Calculated properties

Task: estimate the HSE06 hybrid DFT result for the (010) surface of Ta3O7F (Cmmm) (10.7 Å film).
Answer: average nearest-neighbor distance 1.934 Å, slab thickness d between the centres of the outermost atoms 10.33 Å and shortest interatomic distance d_min 1.869 Å